Simulation summary

r2SCAN with HSE06 band edges predicts that interstitial O in Fr3Lu(PO4)2 (space group P-3m1) (in the growth that favours it most) has a formation energy in the +2 charge state with the Fermi level at the valence band maximum of 1.90 eV, a formation energy in the +1 charge state with the Fermi level at the valence band maximum of 1.51 eV, a formation energy in the 0 charge state with the Fermi level at the valence band maximum of 2.62 eV, a formation energy in the -1 charge state with the Fermi level at the valence band maximum of 6.00 eV and a formation energy in the -2 charge state with the Fermi level at the valence band maximum of 10.51 eV.

r2SCAN with HSE06 band edges predicts that a H interstitial defect in Y3GaS6 (space group Cmc2_1, #36) (defect formation energy minimized over growth conditions) has a formation energy in the +1 charge state with the Fermi level at the valence band maximum of -0.19 eV, a formation energy in the 0 charge state with the Fermi level at the valence band maximum of 2.55 eV and a formation energy in the -1 charge state with the Fermi level at the valence band maximum of 3.39 eV.

r2SCAN+rVV10 with HSE06 band edges gives Sb on the Te site in Sc2Te3 (space group Fddd, #70) (32h site at (0.12, 0.37, 0.54), under the most favorable growth conditions for the defect) a formation energy in the +1 charge state with the Fermi level at the valence band maximum of 1.42 eV, a formation energy in the 0 charge state with the Fermi level at the valence band maximum of 1.02 eV and a formation energy in the -1 charge state with the Fermi level at the valence band maximum of 1.03 eV.

r2SCAN with HSE06 band edges gives Ce on the Pb site in Pb2ZrTiO6 (space group R3m, #160) (Wyck. 3a, frac. coords. 0 0 0.5, most defect-favoring growth limit) (remark: further charges may be stable) a formation energy in the +2 charge state with the Fermi level at the valence band maximum of -3.27 eV and a formation energy in the +1 charge state with the Fermi level at the valence band maximum of -1.65 eV.